First-principles data

According to MACE-MPA-0 (machine-learned potential), TaV3Mn4Co8 (Pm-3m) has an energy of mixing ΔE_mix (reference states: TaMnCo2 and VMnCo2, both in space group Fm-3m) of 14.70 meV per atom.